{"compound": "Be1 La3 S7 Sb1", "space_group": "P63", "system": "at a temperature of 600 K", "method": "r2SCAN", "frequency below which heat is carried (50%) [cm-1]": 33, "frequency below which heat is carried (90%) [cm-1]": 94}
{"compound": "Cu3 Mn1", "space_group": "Pm-3m", "system": "at a temperature of 600 K", "method": "r2SCAN", "frequency below which heat is carried (50%) [cm-1]": 95, "frequency below which heat is carried (90%) [cm-1]": 165}
{"compound": "O4 S3 Y4", "space_group": "Amm2", "system": "at a temperature of 300 K", "method": "r2SCAN", "frequency below which heat is carried (50%) [cm-1]": 73, "frequency below which heat is carried (90%) [cm-1]": 231}
{"compound": "stannite Cu2ZnGeSe4", "space_group": "I-42m", "system": "at a temperature of 300 K", "method": "r2SCAN", "frequency below which heat is carried (50%) [cm-1]": 32, "frequency below which heat is carried (90%) [cm-1]": 80}
{"compound": "GdOF", "space_group": "R-3m", "system": "at 600 K", "method": "r2SCAN", "frequency below which heat is carried (50%) [cm-1]": 69, "frequency below which heat is carried (90%) [cm-1]": 201}
{"compound": "Ag2 Mg1 S4 Sn1", "space_group": "I-4", "system": "at a temperature of 300 K", "method": "r2SCAN", "frequency below which heat is carried (50%) [cm-1]": 23, "frequency below which heat is carried (90%) [cm-1]": 93}
{"compound": "Ba2MgBi2", "space_group": "Cmc21", "system": "at 300 K", "method": "r²SCAN+rVV10", "frequency below which heat is carried (50%) [cm-1]": 28, "frequency below which heat is carried (90%) [cm-1]": 66}
{"compound": "Ca1 Rb1 Sb1", "space_group": "P4/nmm", "system": "at a temperature of 300 K", "method": "r²SCAN+rVV10", "frequency below which heat is carried (50%) [cm-1]": 36, "frequency below which heat is carried (90%) [cm-1]": 177}